Computed values

Ca2Ta2O7 (calcium tantalum oxide) (space group Fd-3m) by r²SCAN => calculated band gap 2.77 eV
ScSe2 (scandium selenide) (space group Pnnm) by r²SCAN => calculated band gap 0.44 eV
ZrO(SeO3) (space group P212121) by HSE06 => calculated band gap 5.23 eV
ScNb5C6 (scandium niobium carbide) (space group P-3m1) by r²SCAN => calculated band gap 0.00 eV
ZnCdSi2P4 (space group I-4) by an optimally tuned hybrid with spin-orbit coupling => calculated band gap 2.19 eV
ordered Hf0.75Zr0.25O2 (space group I-42m) by HSE06 with spin-orbit coupling => calculated band gap 6.16 eV
Li7I8 (lithium iodide) (space group C2/m) by G0W0 with spin-orbit coupling => calculated band gap 3.40 eV
MnSrSbO6 (space group P312) by HSE06 => calculated band gap 0.96 eV